Calculated properties

crystal	case	method	remark	C_Q (e²qQ/h) of ¹⁷O [MHz]	asymmetry parameter η of the electric field gradient tensor
amorphous InGaZnO4	O atom (bonded to 2 In, 1 Ga and 1 Zn; 2.99 Å from the defect) at an O vacancy holding one H (charge -1; as H on metal; the missing O was bonded to 1 In, 1 Ga and 1 Zn; nearest metals Ga at 1.4 Å, In at 1.7 Å, Zn at 2.2 Å, Zn at 3.3 Å and In at 3.5 Å)	DFT (r2SCAN)	such values missed their lab check; a learned potential made the glass; metals trap two of the electrons, and in HSE06 such forms are almost never as stable as charge +1	-1.38	0.38